First-principles data

crystal  space group  case  measured  theory  remark  result
Ag$_2$CuTiS$_4$  #121  Sc$_{\mathrm{Ti}}$, 1 in 4  -  HSE06  -  density of states within about 0.4 eV of the Fermi level 0.487 states/eV per atom
Cd$_8$TeSe$_4$S$_3$  #156  -  -  PET-OMAD-S+D3(BJ) (machine-learned potential)  -  formation energy -0.51 eV/atom
Pt$_4$Se$_3$S  #221  -  -  GFN1-xTB (tight binding)  -  density of states within about 0.4 eV of the Fermi level 0.632 states/eV per atom; highest zone-centre vibration of the computed cell 232.9 cm⁻¹
Cu$_2$HgIn$_2$S$_5$  #8  (010) face, 3.9 Å film  -  r2SCAN  -  calculated smallest direct gap 1.049 eV
diindium pentatelluride  #12  2D sheet, 1 layer  -  HISS  -  electron affinity 3.70 eV
ZrTaNbMoS8  Pmm2  -  -  r2SCAN+D3(BJ)  -  density 4.996 g/cm³; mean distance to the nearest neighbour 2.461 Å; lattice constant a 3.341 Å; lattice constant b 12.27 Å; lattice constant c 5.820 Å; mean distance from Ta to its 6 nearest neighbours 2.467 Å
copper(I) tetracyanoborate  #215  Se$_{\mathrm{N}}$, 12.5% Se  -  DD-r2SCANH  doubtful: the cells may differ in a second way, such as a distortion that only some of them made, so their differences needn't come from the stated change  calculated widest gap near the Fermi level 3.223 eV; calculated gap between filled and empty levels 3.223 eV
Cu2ZnSiS4  Pmn21  Ca substituting for Cu, 1 in 8  -  r2SCAN+rVV10  doubtful: it includes the strain energy of another functional's geometry  substitution energy -0.75 eV
Ti$_4$VGe$_3$  #15  Mo$_{\mathrm{V}}$, 1 in 4  -  PBEsol  -  substitution energy 0.12 eV
RhNiCu4  P4/mmm  -  -  HSE06  -  density of states within about 0.4 eV of the Fermi level 0.518 states/eV per atom
Ca$_2$MoO$_5$  #5  -  -  PBEsol  -  shear modulus (Hill average) 30.35 GPa; Young's modulus (Hill average) 80.78 GPa; Poisson's ratio (Hill average) 0.331; longitudinal speed of sound in a polycrystal 5.779 km/s; transverse speed of sound in a polycrystal 2.906 km/s
Sn$_2$Ge$_2$STe$_3$  #6  neutral V$_{\mathrm{Sn}}$ (2-fold site), 32-atom cell, from the pure elements  -  LDA  doubtful: it includes the strain energy of another functional's geometry  formation energy 1.16 eV
Sr$_2$AlBiO$_6$  #87  (100) face, 8.3 Å film  -  HSE06  -  calculated smallest direct gap 1.727 eV
1T-TiTe2  P-3m1  Co substituting for Ti, 1 in 9  -  optB88-vdW  -  density of states within about 0.4 eV of the Fermi level 0.553 states/eV per atom
SrTa$_4$O$_{11}$  #182  Na$_{\mathrm{Ta}}$ (site 1 of 2), 1 in 8  -  PBEsol  -  substitution energy 13.64 eV
2H-ScCuO2  P63/mmc  Au substituting for Sc, 1 in 8  -  PBEsol  doubtful: the moment doesn't fit the electron count, so bands are partly filled on this k-mesh  net spin moment of the cell 1.625 μB; largest spin moment on one atom 0.568 μB
ScCuHfSe$_4$  #74  Co$_{\mathrm{Cu}}$, 1 in 4  -  r2SCAN  -  substitution energy 0.59 eV
Mo3S4  R-3  Cr substituting for Mo, 1 in 12  undoped Mo3S4 (Mo6PbS8 type, R-3): band gap = 0 eV (a metal, no gap)  HSE06  -  calculated widest gap near the Fermi level 0.297 eV; calculated gap between filled and empty levels 0.000 eV
Mg$_2$SbAsSe$_6$  #146  -  -  LDA  -  calculated band gap 0.93 eV
YbPt$_2$B  #180  (11$\bar{2}$0) face, 6.2 Å film  -  r2SCAN  -  work function 3.87 eV
Ba2CaNbO6  C2/m  (010) surface, 11.9 Å film  -  PBEsol  -  work function 5.54 eV
ScFe$_2$Al$_4$  #139  Zn$_{\mathrm{Al}}$, 1 in 16  -  MACE-MPA-0 (machine-learned potential)  -  substitution energy 0.28 eV
Mo$_2$GaC MAX phase  #194  (10$\bar{1}$0) face, 10.5 Å film  -  HSE06  doubtful: it includes the strain energy of another functional's geometry  surface energy 2.85 J/m2
MgZn$_2$O$_3$  #20  (110) face, 12.9 Å film  -  PBEsol+D3(BJ)  doubtful: it includes the strain energy of another functional's geometry  surface energy 2.11 J/m2
HfNi6Si4  P-6m2  neutral Ni vacancy (11-fold site), 33-atom cell  -  HSE06  doubtful: the average over energy may be far from the value at the Fermi level itself, and can even change the other way  density of states within about 0.4 eV of the Fermi level 0.353 states/eV per atom
Li$_2$BeSiTe$_4$  #82  Na$_{\mathrm{Li}}$ (site 1 of 2), 1 in 8  -  r2SCAN0  -  calculated widest gap near the Fermi level 3.040 eV; calculated gap between filled and empty levels 3.040 eV
Ba2MgSO6  Fm-3m  (110) surface, 11.0 Å film  -  PBEsol  -  electron affinity 3.78 eV
RhSn$_2$  #140  Ge$_{\mathrm{Sn}}$, 1 in 16  -  r2SCAN  -  substitution energy 0.38 eV
In$_4$Au$_8$BiSb$_3$  #42  -  -  r2SCAN  -  volume 23.3 Å³/atom
gallium monoxide  #92  (001) face, 9.0 Å film  -  r2SCAN  -  work function 5.36 eV
Ga$_2$AlPAs$_2$  #44  (010) face, 4.0 Å film  -  r2SCAN  -  surface energy 0.66 J/m2
Ir4Rh4Zn4Al3In  P-42m  -  -  MACE-MPA-0 (machine-learned potential)  -  formation energy -0.57 eV/atom